DFT results

Formula, Space group, Method, Result
NaCaLaBr6, P3, PET-MAD-S 1.6 (machine-learned potential), modulus of rigidity (Hill average) 15.65 GPa; Young's modulus (Voigt–Reuss–Hill average) 41.03 GPa; elastic tensor component C11 52.28 GPa; elastic tensor component C12 23.28 GPa; elastic tensor component C13 30.78 GPa; elastic tensor component C33 51.39 GPa
GaAlAsBi, P3m1, DFT (r2SCAN), crystal density 5.829 g/cc; average nearest-neighbor distance ⟨d_NN⟩ 2.540 angstrom; a-axis lattice constant 4.227 angstrom; c 7.008 angstrom; Bi-site bond length averaged over the 4 nearest neighbours 2.685 angstrom